Calculations on a free-standing (-111) slab of monoclinic (P21/c) ZrO2 with 5 cation layers (with 1 × (O replaced by 2 F) on each face per 44 Å² cell) with r2SCAN+rVV10 (remark: not checked against measurements) yield an interlayer separation Δz between cation planes 1 and 2 (plane 1 at the surface, two-face average) of 3.143 Å and an interlayer separation Δz between cation planes 2 and 3 (plane 1 at the surface, two-face average) of 3.162 Å.
Calculations on a free-standing (001) film of 8 cation layers cut from antipolar orthorhombic (Pbca) HfO2 (indexed on a 10.0 × 5.2 × 5.0 Å cell, bare) with r2SCAN+rVV10 (remark: not checked against measurements) yield an interlayer separation Δz between cation planes 1 and 2 (plane 1 at the surface, two-face average) of 2.273 Å, an interlayer separation Δz between cation planes 2 and 3 (plane 1 at the surface, two-face average) of 2.568 Å, an interlayer separation Δz between cation planes 3 and 4 (plane 1 at the surface, two-face average) of 2.518 Å and an interlayer separation Δz between cation planes 4 and 5 (plane 1 at the surface, two-face average) of 2.523 Å.